Calculated properties

cesium sodium antimonide Cs₄Na₄Sb (space group I4/m), (3 2 1) facet by r²SCAN (remark: perhaps lowered by a distortion) => surface energy 0.1 J m⁻²
tin oxide Sn₁₆O₃₁ (space group Fmm2), (1 0 1) facet by r²SCAN => surface energy 1.4 J m⁻²
titanium niobium vanadium oxide TiNb₆V₄O₁₄ (space group C2/c), (2 0 1) facet by r2SCAN+U (remark: may be polar) => surface energy 1.9 J m⁻²
La-Mg-Bi compound La₆Mg₂₃Bi (space group Fm3̄m), (1 1 1) facet by r²SCAN => surface energy 0.9 J m⁻²